Simulation summary

La2Zr3O9 (No. 165) was studied in r²SCAN, where its enthalpy of formation equals -3.69 eV/atom.